{"compound": "Ta(NH2)F4 + NH3 → Ta(NH2)2F3 + HF (gas-phase protonolysis)", "method": "ωB97X-D3(BJ)", "distance between the newly bonded Ta and N atoms in the first product [angstrom]": 1.97, "MBO(Ta–N) for the new bond in the first product": 1.19, "Hirshfeld stockholder charge on the first product's tantalum atom [e]": 0.88, "new H–F bond length in the second product [angstrom]": 0.93, "MBO of the newly formed H–F bond in product 2": 0.97}